[r²SCAN] K11Sb4 (space group Pm-3m): maximum local moment m_max = 0.16 μ_B, magnetization = 0.02 T, magnitude of the spin polarisation of the Fermi-level density of states = 93 %, energy gain of the FM state over the most stable alternative spin configuration = 9 meV per magnetic atom
[r2SCAN+rVV10] CaSn2I6 (space group R-3m): atomic volume = 40.6 Å^3/atom
[PBE] K2PtPb (space group Cmcm): magnetization M = 0.00 μ_B/atom
[r²SCAN] ScPt4Al (space group P4/mmm): atomic volume = 15.3 Å^3/atom